First-principles data

* Si(001)-(2×1) surface terminated with hydrogen except at the reaction site, gain peak (mostly the scissor of BH2 bonded to Ge and Si) in the infrared difference spectrum (after less before, reacting groups only, field normal to the surface, 20 cm-1 line width) of the step BH3(g) → BH2* + H* (at the two atoms of one dimer (bare Si and bare Ge)), cell area 2.4 nm²: r2SCAN+rVV10 (remark: not checked against measurements; this method's intensities are noisy on Si and Ge, and weak ones by twofold or more; the product may have lower forms) IR intensity gained per cell (single-line equivalent at equal height) 8.8 km/mol
* α-cristobalite SiO$_{2}$(101) surface with 4.9 single silanol groups per nm², gain peak (mostly the bend of CH bonded to two C and Hf) in the infrared difference spectrum (after less before, reacting groups only, field normal to the surface, 20 cm-1 line width) of the step O-H* + Hf(MeCp)2Me(OMe) → O-Hf(MeCp)2(OMe)* + CH4, cell area 1.6 nm²: r2SCAN+rVV10 (remark: not checked against measurements; the product may have lower forms) IR intensity gained per cell (single-line equivalent at equal height) 2.5 km/mol